First-principles data

zirconium(III) nitride (Fm-3m, cubic), aluminum diffusing by the vacancy mechanism, substituting for N, as a complex with a vacant N site
functional: r2SCAN
remark: not checked against measurements; activation energies built on it missed their lab check
migration barrier in all three dimensions: 2.56 eV
energy of the highest solute–vacancy exchange transition state above the lowest-energy solute–vacancy pair: 2.53 eV

the Si vacancy on Pd-terminated Fe2P-type Pd2Si(10-11), ideal cut, lowest-energy termination
functional: r2SCAN
remark: this method missed its lab check on pure metals' adatoms; a lower path may exist; a lower form of the defect may exist; the crystal distorts easily, so it may depend on the cell
Em (∥ [010]): 1.43 eV
Ea of diffusion ∥ [010], formation energy included, stoichiometric crystal at 300 °C: 1.97 eV
migration energy Em for motion across [010]: 1.58 eV
Ea of diffusion ⊥ [010], formation energy included, stoichiometric crystal at 300 °C: 2.12 eV

indium gallium zinc oxide (P2/m, monoclinic), platinum diffusing interstitially, with its cations ordered, path: the lowest for long-range travel along one line, charge +2
functional: PBEsol
remark: not checked against measurements
migration barrier Em: 2.05 eV

fluorite-type CoSi2 (Fm-3m), O migration by the interstitial mechanism, path: the lowest for long-range travel
functional: PBEsol
remark: not checked against measurements
migration barrier Em: 0.89 eV
migration volume ΔVm = ∂Em/∂P: -0.1 Å^3
strain derivative of the migration barrier for biaxial strain in the (001) plane (tensile positive), minimum over orientations: -11 meV/%
rate of change of the diffusion barrier with equibiaxial tensile strain in the (001) plane, highest value over orientations: 25 meV/%
(∂Em/∂ε)_min over orientations, uniaxial stress along [100], tension positive: -14 meV/%
largest (most positive) strain coefficient of the migration energy among orientations, under uniaxial tension along [100]: 8 meV/%

Ni(ads) on the CsCl-type NiAl(110) surface (Al/Ni termination), without surface reconstruction
functional: PBEsol
remark: the same calculation in r2SCAN missed its lab check on pure metals' adatoms
Em (∥ [001]): 0.51 eV
Ea of diffusion ∥ [001], formation energy included, stoichiometric crystal at 300 °C: 2.04 eV
migration energy Em for motion across [001]: 0.51 eV
Ea of diffusion ⊥ [001], formation energy included, stoichiometric crystal at 300 °C: 2.04 eV

diffusion of the Si self-interstitial in bulk B20 CoSi
functional: PBEsol
remark: the same calculation in r2SCAN missed its lab check; the defect's lowest form includes an antisite, and might come apart
migration activation energy: 0.59 eV

molybdenum mononitride (Pnma, orthorhombic), aluminum diffusing interstitially, setting with b shortest and a longest
functional: PBEsol on r2SCAN geometries
remark: not checked against measurements; the perfect host can distort, which makes this less sure
Em along [010]: 2.46 eV
migration barrier in all three dimensions: 2.65 eV
dissolution energy of Al at the rate-limiting saddle point (reference: bulk aluminum): 8.99 eV

iridium, hydrogen diffusing interstitially, path: the lowest for long-range travel
functional: PBEsol
migration barrier Em: 0.42 eV

titanium disilicide (Fddd, orthorhombic), iron diffusing by the vacancy mechanism, on the Ti sublattice, in a pair with one Ti vacancy, cell setting with a < b < c
functional: RPBE on r2SCAN geometries
remark: not checked against measurements; an upper bound; a lower path may be missing; activation energies built on it missed their lab check
Em along [1-10]: 3.63 eV
upper bound on the migration barrier within the (001) plane: 3.85 eV
upper bound on the 3D migration barrier: 3.88 eV
energy of the highest solute–vacancy exchange transition state above the lowest-energy solute–vacancy pair: 3.45 eV

metallic rhodium (Fm-3m, cubic), copper diffusing by the vacancy mechanism, substituting for Rh, as a complex with a vacant Rh site
functional: optB86b-vdW on r2SCAN geometries
remark: not checked against measurements
migration barrier in all three dimensions: 1.67 eV
energy of the highest solute–vacancy exchange transition state above the lowest-energy solute–vacancy pair: 0.93 eV
solute–vacancy binding energy (positive = attractive): 0.04 eV

Re2Al (I4/mmm, tetragonal), V_ReV_Al
functional: PBEsol
remark: the same calculation in r2SCAN missed its lab check on diffusion in compounds; a lower path may exist
migration barrier perpendicular to the c axis: 2.15 eV
basal-plane diffusion activation energy Q, E_f + Em, stoichiometric composition at 300 °C: 7.77 eV
c-axis migration barrier: 4.49 eV
Ea of diffusion along [001], formation energy included, stoichiometric material at 300 °C: 10.11 eV
migration barrier along the c axis relative to the lowest metastable state on the path: 4.34 eV

YSi (Cmcm), Si vacancy
functional: PBEsol
remark: the same calculation in r2SCAN missed its lab check on diffusion in compounds; a lower path may exist
migration energy along a: 4.22 eV
Ea for diffusion ∥ a, including the formation energy, stoichiometric material at 300 °C: 6.51 eV
migration energy Em (∥ b): 4.37 eV
E_f + Em for diffusion along [010], stoichiometric crystal at 300 °C: 6.66 eV

vacant Al site on the Al/Rh-terminated (110) facet of RhAl (structure type CsCl), without surface reconstruction
functional: RPBE
remark: the same calculation in r2SCAN missed its lab check on pure metals' adatoms; a lower path may exist
migration energy Em for motion across [001]: 2.03 eV
Ea of diffusion ⊥ [001], formation energy included, stoichiometric crystal at 300 °C: 3.62 eV

diffusion of the Si vacancy along the coincidence interface of Si-terminated NiSi2(111) with Si-terminated 3C-SiC(111), 9:13 coincidence cell, rotation angle 13.9°, SiC strained by 2.9% and 2.9%
functional: PBEsol
remark: the same calculation in r2SCAN missed its lab check; an idealized interface
activation energy for migration along [-101]: 1.20 eV
activation energy for migration along [1-21]: 1.20 eV
migration barrier along the easiest direction, referenced to bulk: -0.04 eV
migration barrier in the easiest direction minus the bulk's, plus the segregation energy: 0.11 eV

diffusion of the Al self-interstitial along the Σ11 (113)[1-10] symmetric tilt grain boundary in L12 Al3Sc
functional: r2SCAN
remark: not checked against measurements
activation energy for migration along [1-10]: 0.80 eV
activation energy for migration along [33-2]: 0.84 eV
migration barrier along the easiest direction, referenced to bulk: 0.72 eV
migration barrier in the easiest direction minus the bulk's, plus the segregation energy: -0.86 eV

zirconium monosilicide (Cmcm, orthorhombic), interstitial silicon
functional: RPBE
remark: the same calculation in r2SCAN missed its lab check on diffusion in compounds; a lower path may exist
migration energy Em (∥ b): 2.49 eV
E_f + Em for diffusion along [010], stoichiometric crystal at 300 °C: 6.84 eV

Si atom adsorbed on the mixed Si–Ta termination of CuAl2-type Ta2Si(101), unreconstructed surface, lowest-energy termination
functional: r2SCAN
remark: this method missed its lab check on pure metals' adatoms; this ideal face wouldn't be stable in equilibrium; the path runs obliquely to this direction
Em (∥ [-1-11]): 2.32 eV
migration energy Em for motion across [-1-11]: 2.32 eV

Al2Lu (Fd-3m, cubic), aluminum vacancy
functional: PBEsol
remark: the same calculation in r2SCAN missed its lab check on diffusion in compounds
migration barrier Em: 0.70 eV
Q (formation plus migration), stoichiometric crystal at 300 °C: 2.31 eV

vacant Ni site on the Ni/Si-terminated (010) facet of NiSi (structure type MnP), without surface reconstruction
functional: r2SCAN
remark: this method missed its lab check on pure metals' adatoms; its lowest form is Si vacancy plus Ni vacancy plus Si on Ni's site plus Ni adatom; a lower path may exist; a lower form of the defect may exist; this ideal face wouldn't be stable in equilibrium
Em (∥ [100]): 0.68 eV
Ea of diffusion ∥ [100], formation energy included, stoichiometric crystal at 300 °C: 0.86 eV
migration barrier along [100] relative to the lowest metastable state on the path: 0.48 eV

ordered Hf0.5Zr0.5O2 (Pc, monoclinic), germanium diffusing interstitially, an ordered alloy, path: the lowest for long-range travel along one line, charge +4
functional: PBEsol
remark: not checked against measurements
migration barrier Em: 2.27 eV

gallium monoarsenide, vacancy-mediated titanium diffusion on the gallium sublattice, path: the lowest for long-range travel, charge -2
functional: HSE06
migration barrier Em: 1.86 eV

surface Si vacancy on Si-terminated OsSi(111) (CsCl structure), unreconstructed surface, lowest-energy termination
functional: r2SCAN
remark: this method missed its lab check on pure metals' adatoms; this ideal face wouldn't be stable in equilibrium; uses lower magnetic states in which it wasn't relaxed
diffusion barrier Em: 0.31 eV
Ea of diffusion, formation energy included, stoichiometric crystal at 300 °C: 2.32 eV

zinc-blende Si0.5Ge0.5, antimony diffusing interstitially, an ordered alloy, path: the lowest for long-range travel within one plane, charge -1
functional: r2SCAN
remark: not checked against measurements
migration barrier Em: 0.93 eV

Al surface vacancy on Zr4Al3(0001) (P6/mmm, Al-terminated), unreconstructed surface, lowest-energy termination
functional: PBEsol
remark: the same calculation in r2SCAN missed its lab check on pure metals' adatoms
diffusion barrier Em: 1.07 eV
Ea of diffusion, formation energy included, stoichiometric crystal at 300 °C: 2.30 eV